Simulation summary

PBE+D3(BJ) run on MoPBr in P6_3mc, atomically thin sheet, 3 monolayers finished: cleavage energy = 1.1 J/m2
DFT (LDA) run on BN in P-6m2, sheet, 2 layers finished: cleavage energy = 0.2 J/m2
PBE+D3(BJ) run on yttrium(III) selenide (Y2Se3) in R-3m, atomically thin sheet, 3 monolayers finished: cleavage energy = 0.3 J/m2
DFT (LDA) run on titanium disulfide (TiS2) in P-3m1, atomically thin sheet, 2 monolayers finished: cleavage energy = 0.4 J/m2
PBE+D3(BJ) run on BiSbTe3 in Cm, sheet, 2 layers finished: cleavage energy = 0.6 J/m2
PBE+D3(BJ) run on ZrSeTe in P3m1, sheet, 3 layers finished: cleavage energy = 0.5 J/m2
PET-OMAD-S+D3(BJ) (machine-learned potential) run on Mo2SSe3 in Pmn2_1, atomically thin sheet, 1-layer slab finished: cleavage energy = 0.9 J/m2
rVV10 run on boron arsenide (BAs) in Fmm2, atomically thin sheet, 2 monolayers (remark: doubtful: the cell's symmetry or starting geometry may have kept it from a lower structure) finished: cleavage energy = 0.3 J/m2
PBE+D3(BJ) run on ZrSn3S8 in P2/m, atomically thin sheet, 1-layer slab finished: cleavage energy = 0.3 J/m2
PBE+D3(BJ) run on niobium diselenide (NbSe2) in P6_3/mmc, atomically thin sheet, 1-layer slab finished: cleavage energy = 0.6 J/m2
vdW-DF-C09 run on HfSTe in P3m1, atomically thin sheet, 1-layer slab finished: cleavage energy = 0.4 J/m2
vdW-DF-C09 run on BiVC2 in P3m1, sheet, 2 layers (remark: doubtful) finished: cleavage energy = 0.5 J/m2